Q: What does r²SCAN give for the As(Po) defect (6-fold site) in Po3 Ra1 in P4/mbm (1/24 substitution) (remark: doubtful: the moment doesn't fit the electron count, so bands are partly filled on this k-mesh)?
A: The calculated widest gap near the Fermi level is 0.584 eV and the calculated gap between filled and empty levels is 0.000 eV.

Measurements on undoped HfSiO4 (amorphous) find a band gap of 6.0 eV.
Q: What does M11 give for the Pb(Hf) defect in zircon-type HfSiO4 (1/6 substitution)?
A: The calculated widest gap near the Fermi level is 8.775 eV and the calculated gap between filled and empty levels is 8.775 eV.